Simulation summary

monoclinic zinc hexafluorostannate in #6, ε_biax = -4.5% in the (100) plane
functional: PBE
longest distance from Zn to its first shell of neighbours: 2.063 Å
strain normal to the (100) plane: 2.468 %

monoclinic ordered Zn0.5Cd0.5O in #8, ε_biax = +1% in the (010) plane
functional: PBE
longest distance from Zn to its first shell of neighbours: 2.053 Å
strain normal to the (010) plane: -1.163 %

orthorhombic zinc silicon nitride, uniaxial strain ε = -1.5% along [100]
functional: PBEsol
longest distance from Zn to its first shell of neighbours: 2.040 Å
mean transverse strain: 0.372 %

orthorhombic Ag3Zn3Ge2 (silver zinc germanide) in #25, ε_biax = +0.8% in the (001) plane
functional: r2SCAN
longest distance from Zn to its first shell of neighbours: 2.931 Å
strain normal to the (001) plane: -1.115 %

orthorhombic CdZnSnO4 (cadmium zinc tin oxide) in #74
functional: PBEsol
longest distance from Zn to its first shell of neighbours: 2.081 Å

orthorhombic MgNiZn intermetallic in #74, uniaxial strain ε = -0.75% along [100]
functional: PBEsol
longest distance from Zn to its first shell of neighbours: 2.445 Å
mean transverse strain: 0.195 %

monoclinic ordered Cd0.25Zn0.75O in #8, ε_biax = +1.2% in the (001) plane
functional: PBEsol
longest distance from Zn to its first shell of neighbours: 2.026 Å
strain normal to the (001) plane: -1.552 %

orthorhombic Zn3S2Se in #44, ε_biax = -3% in the (010) plane
functional: PBEsol
longest distance from Zn to its first shell of neighbours: 2.423 Å
strain normal to the (010) plane: 2.527 %

monoclinic Zn3P2O8 in #15, uniaxial strain ε = +0.8% along [010]
functional: PBE
longest distance from Zn to its first shell of neighbours: 2.034 Å
mean transverse strain: -0.334 %

orthorhombic MgZn2O3 (magnesium zinc oxide) in #36
functional: PBEsol
longest distance from Zn to its first shell of neighbours: 1.988 Å

orthorhombic ordered Hg0.4Zn0.6Se0.2Te0.8 in #44, ε_biax = -3% in the (001) plane
functional: LDA
longest distance from Zn to its first shell of neighbours: 2.590 Å
strain normal to the (001) plane: 3.882 %

orthorhombic LaZnSn intermetallic in #46, uniaxial strain ε = -1.6% along [010]
functional: PBEsol
longest distance from Zn to its first shell of neighbours: 2.657 Å